[HSE06 on r²SCAN geometries] amorphous Ga2O3, O atom (bonded to 3 Ga; 2.91 Å from the defect) at an O vacancy holding one H (charge -1; as H on metal; the missing O was bonded to 3 Ga; nearest metals Ga at 1.7 Å, Ga at 1.9 Å, Ga at 2.3 Å, Ga at 3.4 Å and Ga at 3.6 Å) (remark: such values missed their lab check; a learned potential made the glass; metals trap two of the electrons, and in HSE06 such forms are almost never as stable as charge +1): nuclear quadrupole coupling constant C_Q of ¹⁷O = 5.56 MHz